Simulation summary

Calculations on the aqueous cleavage of the Ge-Si bond of GeF3-SiH3 (a cluster model of SiGe) by HF2⁻ (3 further explicit waters, etchant at 1 mol/L, associative path) with PBE0-D3(BJ)/SMD//B3LYP-D4 (remark: this method missed its lab check; the change with temperature is unreliable; ωB97M-V's barriers for Ge and SiGe are far above those from measured etch rates) yield a lg(k/s⁻¹) per bond from Eyring theory at 80 °C and c(etchant) = 1 mol/L of -8.4.
Calculations on SiCl3 adsorbed on the Ni(111) surface with rev-vdW-DF2 yield a shortest interfacial Si–Ni bond, adsorbate Si to surface Ni of 2.31 angstrom, a shortest interfacial Cl–Ni bond, adsorbate Cl to surface Ni of 2.38 angstrom and a longest chlorine-silicon bond length in the adsorbate of 2.28 angstrom.
With LDA, we obtain for zinc blende Al0.67Sc0.33N with Mg on 2.08% of the cation sites and Hf on 2.08% of the cation sites (stress-free, one quasi-random Al30Sc16HfMgN48 cell) (remark: not checked against measurements) a unit-cell parameter a of 4.513 angstrom.
Calculations on an Al atom (in CH3Al; bonded to C, and to O and 2 Ir of the surface) of reacted AlHMe2 (split into CH3Al (on Ir and O), H (on Ir) and CH3 (on O)) on (111) surface of iridium with 25% of its fcc hollows occupied by oxygen in a 2×2 superstructure (adsorbed at a surface density of 0.98 × 10¹⁴ per cm²) with r²SCAN ΔSCF on r²SCAN+rVV10 geometries (remark: not checked against measurements; other products may be lower) yield a core-level Al 2p3/2 binding-energy shift (relative to Al bonded to H and 2 C in gaseous AlHMe2, after adding the adsorbate-free surface's work function) of -1.50 eV, an initial-state part of the Al 2p3/2 shift (relative to Al bonded to H and 2 C in gaseous AlHMe2, after adding the adsorbate-free surface's work function) of 1.47 eV and a final-state (screening) part of the Al 2p3/2 shift (relative to Al bonded to H and 2 C in gaseous AlHMe2, after adding the adsorbate-free surface's work function) of -2.97 eV.
With RPBE + Boltzmann transport, we obtain for LiCu2Si in Fm-3m (remark: the same calculation in r2SCAN missed its lab check) a phonon-limited electron mean free path at 295 K, calculated as ρλ divided by the phonon-limited resistivity of 15.8 nm and an electronic mean free path at 295 K, weighted by contribution to the current of 17.1 nm.
With r²SCAN ΔSCF on r²SCAN+rVV10 geometries, we obtain for a surface Hf atom (bonded to 6 O, and to O of the adsorbate; 1.4 Å below the adsorbate-free surface's top heavy atom) beside intact adsorbed MoO2Cl2 on clean (-111) face of HfO2 in the monoclinic phase (adsorbed at a surface density of 0.76 × 10¹⁴ per cm²) (remark: its lab check passed, but had no case like this; less sure for a transition metal in a compound) a Hf 4f7/2 BE shift from the substrate signal of -0.05 eV, an initial-state part of BE(Hf 4f7/2) − BE(substrate Hf 4f7/2) of -0.10 eV and a screening component of the substrate-referenced hafnium 4f7/2 binding-energy shift of 0.05 eV.
With r²SCAN ΔSCF, we obtain for an O atom (neighbours Ga at 1.88 Å (which has 5 O), In at 2.13 Å (4 O), In at 2.15 Å (7 O); 3.18 Å from the defect) at interstitial H (charge -1; as H on metal; nearest metals In at 1.8 Å, In at 2.0 Å, Ga at 3.3 Å, Ga at 3.4 Å and Ga at 3.5 Å) in amorphous In-Ga oxide (In:Ga = 3:1) (remark: not checked against measurements; a learned potential made the glass; usually not the lowest form at this charge; includes a lasting rearrangement of the glass; without the cell's charged background, about 0.2 eV higher per unit of positive charge) a ΔBE(O 1s) relative to the O mean in the defect-free film of -0.47 eV.
With HISS, we obtain for interstitial F in a non-crystalline In-Ga-Zn mixed oxide (In:Ga:Zn = 4:1:1 by moles of metal) (site occupied as fluoride at defect charge -1, F lying 2.01 and 2.15 Å from two Zn cations and 2.26 Å from one In, electron chemical potential at the CBM, ½F2 reference state) (remark: a learned potential made the glass; not checked against measurements; one site in one model) a formation energy in charge state -1 of -3.69 eV.
With LC-ωPBE-D3(BJ)/SMD//B3LYP-D4 with no outer waters, we obtain for the aqueous conversion of [Ti(C6H6NO6)(OH)(H2O)] (distorted octahedral, singlet, ligand bound by 1 amine N and 3 carboxyl O) to [Ti(C6H7NO6)(OH)2] (octahedral, singlet, ligand bound by 1 amine N and 3 carboxyl O, protonated at carboxyl O) (balanced by liquid water; ligand, in any protonation state: nitrilotriacetate) (remark: not checked against measurements) a standard-state Gibbs free energy change (25 °C) of 8.8 kJ/mol.
With rev-vdW-DF2 on r²SCAN+rVV10 geometries, we obtain for Mn adatom on a free-standing 1T-SnS2 monolayer with a nearest-neighbour S divacancy across the layer, one vacancy in the top and one in the bottom face (remark: not checked against measurements; a lower state that displaces an atom of the sheet isn't counted) a barrier to cross the sheet from its most stable binding site of 1.63 eV.
Calculations on the reaction C2H4N3⁺(aq) ⇌ C2H3N3(aq) + H⁺(aq) (ligand, in any protonation state: 1,2,3-triazole) with ωB97M-V/SMD//B3LYP-D4 with 12 explicit outer waters (remark: the method's mean absolute error on like measurements is 1.1 log units) yield a negative base-10 logarithm of the acid dissociation constant at 25 °C of 0.3 and a ΔG° of reaction at 25 °C of 1.8 kJ/mol.
With ωB97X-D3(BJ), we obtain for gaseous SeHPh⁺ (doublet, cation of: hydrido(phenyl)selenium) a zero-point energy correction of 2.712 eV.
With rev-vdW-DF2, we obtain for CH3CH(CH3)CH3 adsorbed on Al/Ir-terminated IrAl(110) (remark: this method missed its lab check on binding energies) a Gibbs free energy change on adsorption (harmonic) at 200 °C and 10 Pa of 0.61 eV, a Gibbs free energy change on adsorption (harmonic) at 300 °C and 10 Pa of 0.84 eV and a Gibbs free energy change on adsorption (harmonic) at 400 °C and 10 Pa of 1.06 eV.
Calculations on an O atom (of a hydroxyl; neighbours Ga at 1.87 Å (which has 4 O), Zn at 2.09 Å (4 O), Zn at 2.09 Å (4 O); H at 1.000 Å; 1.0 Å from the defect) at interstitial H (charge +1; as a hydroxyl; nearest metals Ga at 2.5 Å, Zn at 2.5 Å, Zn at 2.5 Å, Zn at 2.6 Å and Ga at 3.0 Å) in amorphous InGaZnO4 with r²SCAN with a full core hole (remark: such values missed their lab check; a learned potential made the glass) yield a defect-induced shift of the same atom's O K-edge onset of 2.31 eV and an O K-edge XAS spectral centroid relative to that of the same atom in the absence of the defect of 1.08 eV.
Calculations on In adatom on porous free-standing graphene lacking one six-atom ring, with 6 in-plane O atoms taking the place of the rim atoms (relaxed adsorbed position, 66 atoms per periodic cell of the sheet) with r²SCAN+rVV10 yield a work function on the adatom side of the sheet of 3.05 eV.
Calculations on the gas-phase ion-pair formation e⁻ + LaCl2(NEtMe) → LaCl2⁻ + NEtMe⁺ (rearranged) + e⁻ with PBE0-D3(BJ)//ωB97X-D3(BJ) (remark: not checked against measurements) yield a 0 K thermochemical limit for the reaction of 7.81 eV.
With CCSD(T)//PBE0-D3(BJ), we obtain for the gas-phase reaction OCHNCO → NHCO + CO (remark: not checked against measurements) a ΔH_298K of reaction of -12.6 kJ/mol.
With r²SCAN+rVV10, we obtain for interstitial arsenic in trigonal Te in P3121 a d_NN(As–Te) at q = +3 of 2.62 angstrom, a d_NN(As–Te) at q = +1 of 2.55 angstrom, a d_NN(As–Te) at q = 0 of 2.55 angstrom and a d_NN(As–Te) at q = -1 of 2.55 angstrom.
Calculations on the gas-phase reaction B(OEt)3 + H2O → B(OH)(OEt)2 + EtOH with transition-state theory on PBE0-D3(BJ) (remark: not checked against measurements; the barrier from the reactants' complex may be much higher) yield a log10 of the pseudo-first-order rate coefficient (s⁻¹) at 200 °C under 100 Pa of the co-reactant of -7.4, a log10 of the pseudo-first-order rate coefficient (s⁻¹) at 300 °C under 100 Pa of the co-reactant of -5.7 and a log10 of the pseudo-first-order rate coefficient (s⁻¹) at 400 °C under 100 Pa of the co-reactant of -4.5.
Calculations on H(ads) on bare ZrN(100), atomic adsorption (adsorbate surface density 0.73 × 10¹⁸ m⁻²) with r²SCAN+rVV10 (remark: this method missed its lab check; the program warned about an electronic state) yield a ΔE_ads (negative means binding) of -2.66 eV and an adsorption energy per half H2 molecule consumed, free H2 as reference of -0.33 eV.
With r2SCAN, we obtain for interfacial Co in the Ir(111)/SiO2(0001) coincidence interface (crystalline SiO2, α-quartz structure, O-terminated) (one solute atom per 0.83 nm², with SiO2 strained -0.4% and -0.4% to fit a 13:4 surface-cell match at 13.9° rotation) (remark: not checked against measurements; an idealized interface, with no sites tried inside the SiO2; the partner has distorted) a lowest segregation energy, referenced to a substitutional site in bulk Ir (negative values favour segregation) of -0.85 eV.
Calculations on the reaction Ru(EtCp)2* → Ru(cyclo[C(CHCH3)CHCHCHCH])(EtCp)* + H* on Ru(0001) precovered with 0.6 (EtCp) per nm² (in-plane cell area 1.59 nm²) with r²SCAN+rVV10//rev-vdW-DF2 (remark: the same calculation in rev-vdW-DF2 missed its lab check on clean surfaces' barriers; any barrier to entering the layer is left out) yield an E_TS relative to the gas-phase reactant of -1.15 eV.
Calculations on gaseous W(NH3) (name: amminetungsten) with PBE0-D3(BJ)//ωB97X-D3(BJ) (remark: not checked against measurements) yield a VIE of 5.74 eV, an adiabatic ionisation potential (AIP) of 5.75 eV, an EA_ad (anion is a loosely bound fragment complex) of 0.26 eV and a vertical electron detachment energy of the weakly bound anionic fragment complex of 0.96 eV.
Calculations on Al(NCS)(H2O)5²⁺ (aq) (octahedral, singlet, ligand bound by 1 N; ligand, in any protonation state: thiocyanate) with ωB97M-V/SMD//B3LYP-D4 with 12 explicit outer waters yield a net IAO charge on the outer-sphere waters of 0.82 e.
Calculations on the reaction Rh(EtCp)* → Rh* + (EtCp)* on Rh(211) with RPBE//rev-vdW-DF2 (remark: an earlier saddle may be higher) yield a transition-state energy relative to the adsorbed reactant of 0.67 eV.
Calculations on the HBr/wz-ZnO(10-10) adsorption system (6.0 molecules nm⁻², initially bare surface) (surface area of 1.34 nm² per cell) with r²SCAN+rVV10 (remark: a rebuilt layer, which a real surface needn't reach; from a provisional projection) yield an average ICOHP of the H-O bonds for added H coordinated to 1 O of -9.07 eV and an ICOBI bond index of the H–O bonds, averaged over added H with O coordination number 1 of 0.73.
Calculations on the aqueous cleavage of the Si-Ge bond of Si(SiH3)2(OH)-GeH3 (a cluster model of SiGe) by HF2⁻ (3 further explicit waters, etchant at 1 mol/L, associative path) with r²SCAN-D4/SMD//B3LYP-D4 (remark: this method missed its lab check; rough, as its top isn't a saddle; ωB97M-V's barriers for Ge and SiGe are far above those from measured etch rates) yield a ΔG‡ at 25 °C (maximum rise in G from the reactants or any prior minimum) of 58.6 kJ/mol and a lg(k/s⁻¹) per bond from Eyring theory at 25 °C and c(etchant) = 1 mol/L of 2.5.
Calculations on the Ge(OH) + O⁻ channel of DEA to gaseous GeO(OH) with PBE0-D3(BJ)//ωB97X-D3(BJ) (remark: not checked against measurements) yield a 0 K thermochemical limit for the reaction of 2.70 eV.
Calculations on H3O⁺-assisted hydrolytic cleavage of the Si–O linkage of SiF3-OGe(OH)3 (a molecular model of SiGe oxide) in water (3 added explicit waters, c(etchant) = 1 mol/L, along the associative path) with PBE0-D3(BJ)/SMD//B3LYP-D4 (remark: this method missed its lab check; the change with temperature is unreliable; probably too high, as the hydronium must stay beside the bond) yield a lg(k/s⁻¹) per bond from Eyring theory at 80 °C and c(etchant) = 1 mol/L of 2.0 and a lg(k/s⁻¹) per bond from Eyring theory at 160 °C and c(etchant) = 1 mol/L of 1.9.
Calculations on the metal atom (of those within 4 Å) whose 1s level changes most at an O vacancy (charge +2) in amorphous In-Ga-Zn oxide (In:Ga:Zn = 1:3:2) with LAK ΔSCF on r²SCAN geometries (remark: not checked against measurements; a learned potential made the glass; some sites include a lasting rearrangement of the glass) yield an intersite spread in the chemical shift of the Ga 2p photoelectron binding energy (1σ, restricted to the 7 sites where that atom is Ga) of 0.16 eV.
With harmonic transition-state theory on r²SCAN+rVV10//rev-vdW-DF2, we obtain for the reaction CH3C(CH3)N* → CH3C(CH2)N* + H* on Mo(321) (remark: the same calculation in rev-vdW-DF2 missed its lab check on barriers) a log10(k_f/s⁻¹) at 200 °C of 13.0, a log10(k_f/s⁻¹) at 300 °C of 12.9, a log10(k_f/s⁻¹) at 400 °C of 12.8 and a log₁₀(k_−1/s⁻¹), reverse step, per site with θ = 1 for each reacting adsorbate, T = 300 °C of 4.4.
Calculations on gas-phase NCl2Br fragmenting into NClBr and atomic chlorine with ωB97M-V//ωB97X-D3(BJ) (remark: not checked against measurements) yield a 0 K bond dissociation energy of 1.55 eV.